Compound  Symmetry  Theory  Result
RbBa2BiO5  Immm  DFT (r2SCAN)  calculated direct gap E_g,dir with spin-orbit coupling included 2.04 eV
FrCuF3  I4/mcm  DFT (r2SCAN)  electron occupation of the 3d subshell per copper atom 9.1; band center ε_3d − E_VBM of occupied Cu states -1.43 eV; electron occupation of the 2p subshell per fluorine atom 5.7; band center ε_2p − E_VBM of occupied F states -2.81 eV
LaPdF7  P21/c  DFT (r2SCAN)  K_0 42 GPa
Te2SO4F6  P212121  DFT (r2SCAN)  electron occupation of the 2p subshell per oxygen atom 4.9; band center ε_2p − E_VBM of occupied O states -2.84 eV; electron occupation of the 2p subshell per fluorine atom 5.6; band center ε_2p − E_VBM of occupied F states -3.67 eV
MnPd5Sn3  P63/mcm  DFT (r2SCAN)  electron occupation of the 5p subshell per tin atom 2.7; occupied Sn 5p band centre relative to E_F -3.82 eV
LaAcI5  P21/m  r²SCAN+rVV10  formation energy from the elements -1.74 eV/atom
K2NaRhCl6  P-3m1  r²SCAN+rVV10  formation energy from the elements -1.73 eV/atom
Ca2MgAg5  I4/mmm  DFT (r2SCAN)  mean Ca Bader volume 14.5 Å³; mean Mg Bader volume 7.2 Å³; mean Ag Bader volume 26.6 Å³